First-principles data

| crystal | space group | theory | lattice constant a [Å] | lattice constant c [Å] |
|---|---|---|---|---|
| Hf1 O4 Zr1 | I-4m2 | PBE | 4.025 | 10.69 |